DFT results

formula  symmetry  case  theory  result  measured
CdZn3O4  Amm2  Cu substituting for Zn (site 2 of 2), 16.7% Cu  PBEsol  net spin moment of the cell 1.01 μB; largest spin moment on one atom 0.560 μB  -
boron nitride (BN)  F-43m  -  r2SCAN  theoretical band gap 4.98 eV  band gap 6.1 eV (zinc blende, indirect)
LiRh2Si2  P4/mbm  -  LDA  density of states within about 0.4 eV of the Fermi level 0.257 states/eV per atom  -
tungsten (W)  -  (110) surface plane, 6.7 Å thick  SCAN  density of states within about 0.2 eV of the Fermi level 0.818 states/eV per atom  -